Computed values

| formula | system | method | remark | ΔBE(O 1s) vs. the interior mean of defect-free amorphous ZrO2 [eV] |
|---|---|---|---|---|
| amorphous Al2O3 with an amorphous ZrO2 overlayer | O atom (bonded to 1 Al at 1.86 Å and 2 Zr at 2.09 to 2.14 Å; 0.3 Å from the defect's centre; 0.1 Å into the amorphous ZrO2 from the interface) at an O vacancy (charge +2; 0.1 Å into the amorphous Al2O3 from the interface) in a stack | r2SCAN ΔSCF on HSE06 geometries | atoms' shifts narrowly missed their lab check; one small model of the interface; includes a wider rearrangement of the stack; atoms move off their sites; the defect has rebonded away from its first site | 0.98 |